First-principles data

Ba2Zn5Al3 (P-4m2, #115); r2SCAN; unscreened plasma frequency: 4.33 eV; r.m.s. Fermi speed: 5.37 ×10⁵ m/s; electrical resistivity times electron MFP: 15.8 ×10⁻¹⁶ Ω m²; minimum plasma energy ħω_p: 3.55 eV; Drude plasma energy (maximum over directions): 4.67 eV; ρ × λ (best axis): 13.2 ×10⁻¹⁶ Ω m²
HfNi15Sn4 (P4/mmm); r2SCAN; unscreened plasma frequency: 1.89 eV; r.m.s. Fermi speed: 1.90 ×10⁵ m/s; electrical resistivity times electron MFP: 31.4 ×10⁻¹⁶ Ω m²; minimum plasma energy ħω_p: 1.50 eV; Drude plasma energy (maximum over directions): 2.05 eV; ρ × λ (best axis): 27.7 ×10⁻¹⁶ Ω m²
BaZn2In2 (P4/nmm, #129); r2SCAN; unscreened plasma frequency: 5.25 eV; r.m.s. Fermi speed: 8.14 ×10⁵ m/s; electrical resistivity times electron MFP: 15.0 ×10⁻¹⁶ Ω m²; minimum plasma energy ħω_p: 4.65 eV; Drude plasma energy (maximum over directions): 5.52 eV; ρ × λ (best axis): 13.4 ×10⁻¹⁶ Ω m²
TiMn6Ge6 (P6/mmm); r2SCAN; unscreened plasma frequency: 2.97 eV; r.m.s. Fermi speed: 3.94 ×10⁵ m/s; electrical resistivity times electron MFP: 24.4 ×10⁻¹⁶ Ω m²; minimum plasma energy ħω_p: 2.46 eV; Drude plasma energy (maximum over directions): 3.79 eV; ρ × λ (best axis): 17.0 ×10⁻¹⁶ Ω m²
Pd4PtAu (P4/mmm); r2SCAN; unscreened plasma frequency: 6.05 eV; r.m.s. Fermi speed: 4.47 ×10⁵ m/s; electrical resistivity times electron MFP: 7.88 ×10⁻¹⁶ Ω m²; minimum plasma energy ħω_p: 5.52 eV; Drude plasma energy (maximum over directions): 6.30 eV; ρ × λ (best axis): 6.81 ×10⁻¹⁶ Ω m²
CaAu10Sn (Pmmm, #47); r2SCAN; unscreened plasma frequency: 4.72 eV; r.m.s. Fermi speed: 6.93 ×10⁵ m/s; electrical resistivity times electron MFP: 16.3 ×10⁻¹⁶ Ω m²; minimum plasma energy ħω_p: 4.02 eV; Drude plasma energy (maximum over directions): 5.62 eV; ρ × λ (best axis): 12.6 ×10⁻¹⁶ Ω m²
SrRhCuSb2 (P4/nmm); r2SCAN; unscreened plasma frequency: 3.84 eV; r.m.s. Fermi speed: 4.69 ×10⁵ m/s; electrical resistivity times electron MFP: 17.5 ×10⁻¹⁶ Ω m²; minimum plasma energy ħω_p: 1.56 eV; Drude plasma energy (maximum over directions): 4.57 eV; ρ × λ (best axis): 12.5 ×10⁻¹⁶ Ω m²
NbMnP (P2_1/m, #11); r2SCAN; unscreened plasma frequency: 1.96 eV; r.m.s. Fermi speed: 2.10 ×10⁵ m/s; electrical resistivity times electron MFP: 30.0 ×10⁻¹⁶ Ω m²; minimum plasma energy ħω_p: 1.64 eV; Drude plasma energy (maximum over directions): 2.30 eV; ρ × λ (best axis): 22.8 ×10⁻¹⁶ Ω m²
La2IrPd3As4 (P-4m2, #115); r2SCAN; unscreened plasma frequency: 3.37 eV; r.m.s. Fermi speed: 4.96 ×10⁵ m/s; electrical resistivity times electron MFP: 23.6 ×10⁻¹⁶ Ω m²; minimum plasma energy ħω_p: 2.47 eV; Drude plasma energy (maximum over directions): 3.73 eV; ρ × λ (best axis): 18.5 ×10⁻¹⁶ Ω m²
FePdCu (P2_1/m, #11); r2SCAN; unscreened plasma frequency: 5.56 eV; r.m.s. Fermi speed: 5.95 ×10⁵ m/s; electrical resistivity times electron MFP: 12.2 ×10⁻¹⁶ Ω m²; minimum plasma energy ħω_p: 5.43 eV; Drude plasma energy (maximum over directions): 5.81 eV; ρ × λ (best axis): 11.5 ×10⁻¹⁶ Ω m²
Hf6PdSn2 (P-62m, #189); r2SCAN; unscreened plasma frequency: 4.08 eV; r.m.s. Fermi speed: 4.71 ×10⁵ m/s; electrical resistivity times electron MFP: 14.1 ×10⁻¹⁶ Ω m²; minimum plasma energy ħω_p: 1.96 eV; Drude plasma energy (maximum over directions): 6.51 eV; ρ × λ (best axis): 5.72 ×10⁻¹⁶ Ω m²
ordered CoGa0.5Al0.5 (Fm-3m, #225); r2SCAN; unscreened plasma frequency: 4.27 eV; r.m.s. Fermi speed: 6.25 ×10⁵ m/s; electrical resistivity times electron MFP: 19.0 ×10⁻¹⁶ Ω m²
Zr2NbSn (P4/mmm, #123); r2SCAN; unscreened plasma frequency: 3.78 eV; r.m.s. Fermi speed: 4.18 ×10⁵ m/s; electrical resistivity times electron MFP: 15.1 ×10⁻¹⁶ Ω m²; minimum plasma energy ħω_p: 3.43 eV; Drude plasma energy (maximum over directions): 3.94 eV; ρ × λ (best axis): 14.3 ×10⁻¹⁶ Ω m²
L10 Ni2FeGa; r2SCAN; unscreened plasma frequency: 6.52 eV; r.m.s. Fermi speed: 3.81 ×10⁵ m/s; electrical resistivity times electron MFP: 8.23 ×10⁻¹⁶ Ω m²; minimum plasma energy ħω_p: 6.42 eV; Drude plasma energy (maximum over directions): 6.72 eV; ρ × λ (best axis): 7.96 ×10⁻¹⁶ Ω m²
V3Mo2Ru (Cmmm, #65); r2SCAN; unscreened plasma frequency: 5.66 eV; r.m.s. Fermi speed: 5.75 ×10⁵ m/s; electrical resistivity times electron MFP: 9.33 ×10⁻¹⁶ Ω m²; minimum plasma energy ħω_p: 5.63 eV; Drude plasma energy (maximum over directions): 5.68 eV; ρ × λ (best axis): 9.17 ×10⁻¹⁶ Ω m²
Y2TiSi2 (P4/mbm, #127); r2SCAN; unscreened plasma frequency: 1.36 eV; r.m.s. Fermi speed: 1.97 ×10⁵ m/s; electrical resistivity times electron MFP: 56.8 ×10⁻¹⁶ Ω m²; minimum plasma energy ħω_p: 1.34 eV; Drude plasma energy (maximum over directions): 1.40 eV; ρ × λ (best axis): 54.2 ×10⁻¹⁶ Ω m²